Compound & Space group & Case & Theory & Result \\
\hline
Cs$_2$NaSbF$_6$ & Fm-3m & - & a symmetry test for piezoelectricity & absolute c-axis piezoelectric strain coefficient d$_{33}$ 0.0 pC/N; maximum thickness-mode coupling k_t² for longitudinal bulk acoustic waves 0.0 %; maximum longitudinal piezoelectric coefficient d$_{33}$ 0.0 pC/N; maximum longitudinal piezoelectric constant e$_{33}$ 0.00 C/m2; maximum effective transverse piezoelectric coefficient e$_{31}$,f 0.00 C/m2; largest g$_{33}$ over all crystal orientations 0 mV m/N \\
zinc-blende ZnSe & F-43m & - & PBEsol, with the gap widened to HSE06's & ε$_∞$ (scissor-corrected to the HSE06 gap) 6.2; static dielectric constant ε$_0$ with a scissor correction to the HSE06 gap 9.3 \\
LiPt$_8$Ga$_{16}$ & Fm-3m & - & r2SCAN, from the optical spectrum & conduction-electron plasma energy 7.95 eV \\
Zn$_2$SbI & I-42d & - & r2SCAN+rVV10 & ρ$_{calc}$ 5.19 g/cm^3; energy above the convex hull of competing phases 40 meV/atom; crystal binding energy relative to isolated atoms 2.14 eV/atom \\
ZrO$_2$SCl$_4$ & P-1 & - & the Bethe-Salpeter equation (on r2SCAN's bands) & Bethe-Salpeter binding energy E$_b$ of the first singlet exciton 1.644 eV; energy of the first bright exciton relative to the lowest singlet 6 meV; total oscillator strength of the lowest bright exciton 0.15 per nm³; oscillator strength f of the lowest-energy bright exciton, maximized over light polarization 0.5 per nm³; exciton singlet–triplet splitting 1085.6 meV \\
Na$_2$CN$_2$ & C2/m & - & r2SCAN+rVV10 & magnetic moment 0.00 Bohr magnetons per atom \\
ScRh$_4$Ir & C2/m & - & r2SCAN meta-GGA & atomic volume 14.5 A^3/atom \\
MoSi & Pm-3m & - & GGA-PBEsol & formation enthalpy -0.18 eV/atom \\
NaGeSbO$_5$ & C2/c & - & a calculation of effective masses (r2SCAN on HSE06's structure, without spin-orbit coupling) & mean hole effective mass m$_h$* 3.48 m_e; electron density-of-states effective mass 0.37 m_e; minimum directional electron effective mass 0.36 m_e; electron effective mass in the heaviest direction 0.41 m_e; vertical energy gap from the conduction band edge to the next band up 2.98 eV; hole density-of-states effective mass 4.33 m_e \\
Be$_4$P$_2$Te & P3m1 & - & HSE06 hybrid DFT & formation enthalpy -0.29 eV/atom \\
YZnSi & P6$_3$/mmc & - & r2SCAN meta-GGA & magnetic moment 0.00 Bohr magnetons per atom \\
orthorhombic ZnSiN2 & Pna21 & - & r2SCAN meta-GGA & calculated band gap 3.87 eV \\
TlBrO$_3$ & R3m & - & r2SCAN meta-GGA & ρ$_{calc}$ 6.21 g/cm^3; energy above the convex hull of competing phases 216 meV/atom; crystal binding energy relative to isolated atoms 2.61 eV/atom \\
Li2HgSnTe4 & I-4, no. 82 & temperature: 300, carriers: electrons, doping: 19 & phonons at Γ and the response to a field (r2SCAN+rVV10) & relative permittivity ε$_r$ (static, AMSET input) 11.6; effective polar phonon energy 12 meV \\
BaPtAs2 & Cmcm & - & r2SCAN meta-GGA & magnetic moment 0.00 Bohr magnetons per atom \\
LiTiO(BO$_3$) & Pnma & - & r2SCAN meta-GGA & formation enthalpy -2.84 eV/atom \\
Pt4Zn3Ge5 & P-43m & - & r2SCAN meta-GGA & formation enthalpy -0.38 eV/atom \\
BaPbTi2O6 & P4mm & temperature: 300, bands: hse06, carriers: holes, doping: 19 & r2SCAN's bands fitted to HSE06's (with spin-orbit coupling) & electronic band gap used (HSE06 hybrid functional, spin-orbit effects included) 3.03 eV \\
Ba4Bi3 & I-43d & - & r2SCAN+rVV10 & formation enthalpy -1.17 eV/atom \\
YCo3B2 & P6/mmm & - & r2SCAN meta-GGA & solar absorptivity of a planar surface 44 %; localized surface plasmon resonance quality factor −ε$_1$/ε$_2$ at 633 nm 0.05; optical reflectance for 633 nm light 55 %; ΔR between polarizations at 633 nm 3 points; ω$_p$,mid/ω$_p$,max (principal values) 0.48 \\
LuAcCl$_6$ & P-6 & temperature: 300 & PET-OMat, anharmonic (SCPH), static frequency at 300 K (on a structure that the potential relaxed and DFT didn't) & static frequency of the lowest Γ-point optical phonon at 300 K from SCPH with a machine-learned potential 34 cm-1 \\
BaPdS$_2$ & Cmcm & - & HSE06 hybrid DFT & calculated band gap 1.20 eV \\
NaHoTi$_2$O$_6$ & Pmn2$_1$ & - & GGA-PBEsol & formation enthalpy -3.13 eV/atom \\
ThW$_2$O$_8$ & P422 & - & r2SCAN meta-GGA & magnetic moment 0.00 Bohr magnetons per atom \\
Li$_2$SnSe$_3$ & Cc & - & r2SCAN+rVV10 & wavenumber of the lowest optical phonon at the Γ point 43 cm-1; top of the phonon spectrum at Γ with the LO–TO correction applied 398 cm-1 \\
ThC$_4$ & C2/m & compare: mixture & PBEsol against the same mixture & ΔE vs. competing-phase mixture (PBEsol) 45 meV/atom \\
KFeS$_2$ & C2/c & - & HSE06 hybrid DFT & calculated direct gap E$_g$^dir 2.63 eV \\
In$_3$TaSe$_4$ & I-43m & - & r2SCAN+rVV10 & ρ$_{calc}$ 5.93 g/cm^3; energy above the convex hull of competing phases 168 meV/atom; crystal binding energy relative to isolated atoms 3.92 eV/atom \\
Li$_5$InO$_4$ & P2/m & - & r2SCAN+rVV10 & formation enthalpy -2.00 eV/atom \\
RbTlS & P3m1 & - & vdW-DF-cx & ρ$_{calc}$ 5.32 g/cm^3; energy above the convex hull of competing phases 39 meV/atom \\
KAlMo$_2$O$_8$ & R-3 & - & r2SCAN meta-GGA & atomic volume 15.1 A^3/atom \\
K2RhCl5·H2O & Pnma & - & r2SCAN+rVV10 & formation enthalpy -1.50 eV/atom \\